DFT results

According to r2SCAN+rVV10, a bilayer of SnSSe (S-Sn-Se from the bottom) with its upper layer shifted 1/6 of the cell's long diagonal from AbC CaB stacking (sites lettered from the bottom, anions in capitals, AbC AbC is at 1/3) (remark: not checked against measurements) has a relative energy with respect to AbC AbC stacking of 51.75 meV per unit cell, an interlayer gap Δz between the interfacial atomic planes of 3.518 Å and a dipole potential step (upper vacuum relative to lower vacuum) of 585.9 mV.
According to r2SCAN+rVV10, a bilayer of BiTeBr (Te-Bi-Br from the bottom) with its upper layer shifted 1/6 of the cell's long diagonal from AbC CaB stacking (sites lettered from the bottom, anions in capitals, AbC AbC is at 1/3) (remark: not checked against measurements) has a relative energy with respect to AbC AbC stacking of 56.85 meV per unit cell, an interlayer gap Δz between the interfacial atomic planes of 3.636 Å and a dipole potential step (upper vacuum relative to lower vacuum) of -1575.7 mV.
According to optB86b-vdW, HfSSe/SnS2 heterobilayer (top/bottom) in AbC/CaB stacking, upper layer Se-Hf-S bottom to top (sites lettered from the bottom, anions in capitals, strained to a common lattice) (remark: not checked against measurements; sensitive to the choice of valence shells) has a relative energy with respect to AbC AbC stacking of 84.84 meV per unit cell and an interlayer gap Δz between the interfacial atomic planes of 3.651 Å.